Calculated properties

According to DFT (r2SCAN), Mg2TeO5 in Cmcm has a D_calc of 4.37 g/cm3, an energy relative to the most stable decomposition products of 44 meV per atom and an E_coh of 4.57 eV atom⁻¹.